Simulation summary

GaAl4PSb4 (R3m, No. 160) by MACE-MPA-0+D3(BJ) (machine-learned potential) => Hill shear modulus 26.60 GPa, Hill Young's modulus E_H 70.11 GPa, C11 104.5 GPa, C12 45.57 GPa, C13 39.79 GPa, C33 118.3 GPa
Sb4Se3Te3 (C2/m) by PET-OMAD-S+D3(BJ) (machine-learned potential) => Hill shear modulus 21.53 GPa, Hill Young's modulus E_H 56.23 GPa, Poisson's ratio (Voigt–Reuss–Hill average) 0.306, longitudinal wave velocity of the polycrystalline aggregate 3.377 km/s, speed of sound (shear waves, polycrystal) 1.786 km/s, Θ_D (elastic) 197.6 K